DFT results

Q: What does vdW-DF2 give for Sc substituting for Fe (site 1 of 2) in Fe3O4 in Amm2 (1 in 18)?
A: The average DOS within approximately ±0.4 eV of the Fermi level is 0.641 states/eV per atom, the near-EF spin polarization is -7.09 %, the total spin moment per cell is 5.141 μB and the largest single-site spin moment (m_max) is 3.570 μB.

Task: estimate the PET-OMat-S+D3(BJ) (machine-learned potential) result for SrYCuSTe2 in Cmcm.
Answer: ΔEf -1.42 eV/atom

Task: estimate the vdW-DF2 result for a Sn_{P} center (4-fold site) in RbKAuP in Amm2, #38 (substituted fraction x = 1/8).
Answer: total spin moment per cell 0.948 μB and largest single-site spin moment (m_max) 0.306 μB

Q: What does PET-OMat-S (machine-learned potential) give for CuAuInAlTe4 in I-4, #82?
A: The volume per atom is 31.0 Å^3/atom.

Q: What does mBEEF give for a (010) slab of Co5NiGa6 (around 12 Å thick, {110} surface in the parent cubic setting) (remark: doubtful)?
A: The electron work function is 4.51 eV.

Task: estimate the DFT-LDA result for the Y3Ru2Zn (110) surface in P4/mmm, #123 (4.8 Å thick film) (remark: doubtful: it includes the strain energy of another functional's geometry).
Answer: surface energy σ 1.55 J/m^2

Task: estimate the DFT (PBEsol) result for MgCd8 in I4/mmm, #139.
Answer: average DOS within approximately ±0.4 eV of the Fermi level 0.352 states/eV per atom

Q: What does HSE06 hybrid DFT give for a neutral V_{K} center in K2Pb2O3 in I213, #199 (28-atom host supercell) (remark: doubtful)?
A: The total spin moment per cell is 0.000 μB and the largest single-site spin moment (m_max) is 0.000 μB.

Q: What does MACE-MPA-0 (machine-learned potential) give for the D019 MoCo3 (0001) surface (8.1 Å thick film)?
A: The surface energy σ is 2.51 J/m^2.

Task: estimate the SOGGA result for a neutral V_{C} center (site 2 of 2) in Zr5C4N in C2/m, #12 (30-atom host supercell).
Answer: average DOS within approximately ±0.4 eV of the Fermi level 0.232 states/eV per atom

Q: What does DFT (PBEsol) give for Ta4Nb2VC7 in R3m?
A: The ΔEf is -0.63 eV/atom.

Task: estimate the DFT (PBEsol) result for a Na_{Ba} center in Ba2Nb5O9 in P4/mmm, #123 (substituted fraction x = 1/4).
Answer: substitution energy 2.15 eV

Task: estimate the HSE06 hybrid DFT result for MgCdZn6S8 in P-42m, #111.
Answer: calculated largest energy gap near the Fermi level 3.177 eV and calculated E_LUMO − E_HOMO 3.177 eV

Task: estimate the HSE06 hybrid DFT result for the BaSiTe3 (100) surface in P-1, #2 (16.9 Å thick film).
Answer: ionization potential (IP) 5.10 eV

Task: estimate the r2SCAN meta-GGA result for a neutral Al vacancy (site 2 of 4) in InAl4P4As in Imm2 (30-atom cell, from the pure elements).
Answer: formation energy 4.88 eV

Q: What does r2SCAN meta-GGA give for a Ge_{Si} center (next to 8 Mo and 2 Si) in tetragonal pentamolybdenum trisilicide in I4/mcm, #140 (substituted fraction x = 1/18)?
A: The lattice parameter a is 9.654 angstrom, the c lattice constant is 4.899 angstrom, the ⟨d⟩ from the doped site to its 10 NNs is 2.594 angstrom and the lattice volume change on a per-atom basis is 0.363 %.

Q: What does DFT-LDA give for a Nb_{Pd} center in delta-Pd2Al3 (substituted fraction x = 1/18) (remark: doubtful: it includes the strain energy of another functional's geometry)?
A: The substitution energy is 3.75 eV.

Q: What does MACE-MPA-0 (machine-learned potential) give for a neutral V_{Ga} center (next to 1 In and 3 Te) in a sheet of In2GaTeSe2 (36-atom host supercell, chemical potentials taken from the elemental phases)?
A: The formation energy is 1.89 eV.

Task: estimate the BLYP result for the (010) surface plane of brookite (titanium dioxide) (9.2 Å thick film).
Answer: ionization potential (IP) 7.59 eV
When TiO2 (anatase, I41/amd) is measured, the ionisation energy is 7.3 eV (valence band maximum relative to vacuum).

Q: What does rVV10 give for a Nb_{Sb} center (3-fold site) in Sb2AsS2 in C2/m, #12 (substituted fraction x = 1/12)?
A: The substitution energy is 0.90 eV.

Task: estimate the r2SCAN+D3(BJ) result for a Se_{Br} center in RhTe6Br3 in R-3c, #167 (substituted fraction x = 1/12).
Answer: total spin moment per cell 1 μB and largest single-site spin moment (m_max) 0.156 μB

Task: estimate the PET-OMat-S (machine-learned potential) result for Y2RhAl4Ge2 in I4/mmm, #139.
Answer: ΔEf -0.77 eV/atom

Task: estimate the DSH result for a neutral V_{S} center (site 2 of 2) in Al2S2ClBr in Cm, #8 (36-atom host supercell).
Answer: calculated largest energy gap near the Fermi level 4.357 eV and calculated E_LUMO − E_HOMO 4.357 eV

Q: What does HSE06+D3 give for Ga9TeSe5S3 in P31m (close pair)?
A: The lattice parameter a is 6.472 angstrom, the c lattice constant is 24.43 angstrom and the shortest Te–Te distance is 3.737 angstrom.

Q: What does r2SCAN+SOC give for AgPdAuSn4 in P2/m (remark: doubtful: it includes the strain energy of another functional's geometry)?
A: The ΔEf is -0.14 eV/atom.

Task: estimate the mBEEF result for the CaPdZnGa (11-20) surface in R3m, #160 (6.5 Å thick film).
Answer: electron work function 3.36 eV

Task: estimate the MACE-MPA-0 (machine-learned potential) result for ScAg3As2O7N in Cm (far pair).
Answer: binding energy Eb of the defect pair (negative for attraction) -0.566 eV

Task: estimate the r2SCAN meta-GGA result for V2CoNiSi2 in R-3m, #166.
Answer: average DOS within approximately ±0.4 eV of the Fermi level 0.705 states/eV per atom, near-EF spin polarization 12.53 % and largest single-site spin moment (m_max) 0.943 μB

Task: estimate the sX-LDA result for the Al5PAsSb3 (100) surface in Imm2, #44 (8.4 Å thick film).
Answer: ionization potential (IP) 5.27 eV

Q: What does SevenNet-0 (machine-learned potential) give for a neutral V_{Se} center (site 1 of 4) in In3Ga5Se4S4 in P1, #1 (32-atom host supercell, chemical potentials taken from the elemental phases) (remark: doubtful: it includes the strain energy of another functional's geometry)?
A: The formation energy is 1.47 eV.

Q: What does r2SCAN meta-GGA give for TaTi3V4Si4 in I4mm (remark: doubtful)?
A: The E_mix (ref. TaVSi and TiVSi, both P4/nmm) is -16.79 meV atom⁻¹.

Task: estimate the r2SCAN meta-GGA result for Co substituting for In in thortveitite-type In2Ge2O7 in C2/m (1 in 6) (remark: doubtful: the cell isn't fully relaxed).
Answer: total spin moment per cell 4 μB and largest single-site spin moment (m_max) 3.069 μB